F on O's site in amorphous Ga-Zn oxide (Ga:Zn = 2:1), at an O site originally bonded to Ga at 1.82 Å, Ga at 1.84 Å, Zn at 1.95 Å by HSE06 (relaxed in HSE06) (remark: a learned potential made the glass; not checked against measurements; one site in one model; a lower form exists; includes a lasting rearrangement of the glass) → Fermi level, counted upwards from the conduction band minimum, at which the ion takes two electrons and parts into a neutral O vacancy and a distant ion (charge +1) -0.25 eV
single Cl-for-O substitution in a low-density model of amorphous InGaZnO4 at 4.75 g/cm³, site-averaged by r²SCAN (remark: a learned potential made the glass; not checked against measurements; the sites that gave a value needn't be typical) → Fermi level, counted upwards from the conduction band minimum, at which the ion takes two electrons and parts into a neutral O vacancy and a distant ion (charge +1) 0.14 eV